Calculated properties

r2SCAN meta-GGA gives the Hf4RuCu(1 0 0) surface (F-43m, No. 216) a surface energy of 2.11 J/m2.

r2SCAN meta-GGA predicts that the β-Mn-type Pd3Ag2S(2 1 0) surface has a surface energy of 0.97 J/m2.

r2SCAN meta-GGA predicts that the Rh7Pt5(0 0 1) surface (C2/m, No. 12) has a surface energy of 1.78 J/m2.

r2SCAN meta-GGA predicts that the CuPdS2(1 0 4) surface (P42/mmc, No. 131) has a surface energy of 0.67 J/m2.